Computed values

At the r2SCAN level, RuCa<sub>2</sub>Ge<sub>2</sub> [C2/m] shows a calculated band gap of 0.00 eV. At the r²SCAN+rVV10 level, ZnLiCsO<sub>2</sub> [I-4m2] shows a lattice contribution to the thermal conductivity along a at room temperature (Boltzmann transport, r2SCAN functional) of 7.99 W/m-K, a lattice thermal conductivity along the b axis at room temperature (BTE, r2SCAN) of 7.99 W/m-K, a phonon thermal conductivity along the c axis at room temperature from r2SCAN Boltzmann transport calculations of 2.23 W/m-K, a r2SCAN BTE mean free path Λ<sub>50</sub> at 50% thermal conductivity accumulation at room temperature of 13.1 nm, a lattice contribution to the thermal conductivity at room temperature (directional average, single isotope per element, r2SCAN + BTE) of 6.16 W/m-K and a proportion of heat-carrying phonon scattering due to four-phonon interactions in an r2SCAN BTE calculation at room temperature of 15.2 %. According to HSE06, MgCa<sub>3</sub>Te<sub>4</sub> [Cmmm] has a calculated lowest direct bandgap of 2.40 eV. According to r2SCAN, the (010) surface of Y2CuGe4O12 [P-1] has a surface energy of 0.82 J m-2. According to strained cells' stresses (r²SCAN), Zn5Te4S [I-4] (temperature: 900, bands: hse06, carriers: electrons, doping: 19) has a longitudinal elastic constant c<sub>l</sub> (input to AMSET) of 90 GPa. According to phonons alone in r²SCAN, at 300 K, Al<sub>7</sub>La<sub>2</sub> [P-3m1] has a r2SCAN electron mean free path at room temperature of 8.8 nm. According to r2SCAN, In<sub>5</sub>Cu<sub>2</sub>Zr<sub>4</sub>(10-1) [P2/m] has a surface energy of 1.20 J m-2. At the r2SCAN level, RuCaSi [P4/nmm] shows a heat of formation of -0.72 eV/atom. According to r²SCAN+rVV10, Bi2TeS2 [Pnma] has a V/N of 29.9 Å³/atom. According to HSE06, Nd3NTe3 [Pnma] (remark: 4f moments left out) has a net magnetic moment μ of 0.00 μB/atom. At the HSE06 level, Ag2BeSiSe4 [I-4] shows a calculated lowest direct bandgap of 2.47 eV, a bandgap calculated with spin–orbit coupling (SOC) of 2.42 eV, a D<sub>calc</sub> of 5.27 g/cc and a decomposition energy ΔE<sub>d</sub> (compound minus competing phases) of 10 meV/atom. At the r2SCAN level, CuCaAs [P6<sub>3</sub>/mmc] shows a heat of formation of -0.95 eV/atom. According to r2SCAN, the (012) surface of Ba2Al3Ge [Pmm2] has a surface energy of 0.72 J m-2. At the r2SCAN level, Zn<sub>4</sub>Rh<sub>3</sub> [R-3] shows a compression modulus of 181 GPa. At the HSE06 level, Nd2Mn3Sb4S12 [P-1] (remark: 4f levels left out) shows a calculated band gap of 1.74 eV. At the r²SCAN+rVV10 level, NiY<sub>3</sub>Ge<sub>2</sub>(102) [Pnma] shows a surface energy of 1.46 J m-2. At the r2SCAN level, Pb<sub>4</sub>Hg<sub>3</sub> [I4/mmm] shows a V/N of 28.1 Å³/atom. According to r2SCAN, B2 AlIr [Pm-3m] has a shear modulus μ of 131 GPa and a Young's modulus of 334 GPa. According to HSEsol, HgAg<sub>2</sub>SiTe<sub>4</sub> [I-4] has a net magnetic moment μ of 0.00 μB/atom. At the r²SCAN+rVV10 level, Sb<sub>8</sub>S<sub>3</sub> [R-3m] shows a luminous transmittance in daylight (10 nm film) of 12 %, a LSPR quality factor −ε′/ε″ (λ = 633 nm) of 0.00, an optical reflectivity at a wavelength of 633 nm of 57 %, a difference in %R between polarizations (λ = 633 nm) of 6 points, an average interband ε<sub>2</sub> from 800 to 2500 nm of 20.7 and an average 700–1350 nm optical absorption per particle volume for a small spherical nanoparticle in water of 2.6 μm² per μm³. At the r²SCAN+rVV10 level, Zn<sub>2</sub>PdMg [Fm-3m] shows a current spin polarization (I<sub>maj</sub> − I<sub>min</sub>)/(I<sub>maj</sub> + I<sub>min</sub>) of 0.00 %, an rms group velocity of electrons at the Fermi energy of 12.45 10⁵ m/s, an ω<sub>p</sub>,min over all directions of 8.59 eV, a resistivity × mean free path (ρλ) of 8.4 10⁻¹⁶ Ω m², a ρ × λ (best axis) of 8.4 10⁻¹⁶ Ω m² and a resistivity–mean free path product along the least favorable axis of 8.4 10⁻¹⁶ Ω m². At the r2SCAN level, K<sub>3</sub>AgS<sub>4</sub>C<sub>4</sub>N<sub>4</sub> [P2<sub>1</sub>/c] shows a net magnetic moment μ of 0.00 μB/atom. According to r²SCAN+rVV10, for the best-conducting or the mean polarisation, SnCdSe [Cmme] (remark: above a zero of ε1 at 0.68 eV that is too damped to count) has an E<sub>pl</sub> of the lowest plasmon mode (best-conducting or average polarization) of 13.76 eV. According to r²SCAN+rVV10, Sc2S3 [Fddd] has a net magnetic moment μ of 0.00 μB/atom. According to r2SCAN, La3SbN2 [Cmcm] has a D<sub>calc</sub> of 5.66 g/cc, a decomposition energy ΔE<sub>d</sub> (compound minus competing phases) of 67 meV/atom and an atomisation energy per atom of 5.49 eV/atom. At the r²SCAN+rVV10 level, Ti4CN3 [R-3m] shows a width of the photon-energy interval showing hyperbolic behaviour of 0.00 eV, a C* of 14, a CIE L* of 61, a redness (a*) of 14, a yellowness (b*) of 4 and a minimum ħω_p over polarizations of 5.61 eV. At the r2SCAN level, CuHf<sub>2</sub>Si<sub>2</sub>(111) [P4/mbm] shows a surface energy of 1.95 J m-2. According to r²SCAN+rVV10, Bi<sub>3</sub>Ba<sub>7</sub>O<sub>2</sub> [I4/mmm] has a D<sub>calc</sub> of 6.44 g/cc, a decomposition energy ΔE<sub>d</sub> (compound minus competing phases) of 17 meV/atom, an atomisation energy per atom of 4.14 eV/atom and a Fermi-level density of states of 0.38 per eV per atom. At the r²SCAN+rVV10 level, In<sub>3</sub>S<sub>4</sub>(0001) [R-3m] shows an E<sub>vac</sub> − E<sub>F</sub> of 5.31 eV. At the r2SCAN level, Al2SbAs [I-42d] (temperature: 300) shows a phonon thermal conductivity along the c axis at room temperature from r2SCAN Boltzmann transport calculations of 40.73 W/m-K. At the r²SCAN+rVV10 level, CdMg<sub>2</sub>Se<sub>3</sub>(010) [Cc] shows an E<sub>vac</sub> − E<sub>VBM</sub> of 6.45 eV. According to G0W0 with the Wannier-Mott model (from r²SCAN), FeAsS [P21/c] (remark: estimated for the indirect exciton, with the direct one at 0.96 eV, and with the binding by the Wannier-Mott model) has a calculated optical band gap (G0W0-BSE) of 0.85 eV. Experiment gives it a band gap of 0.78 eV.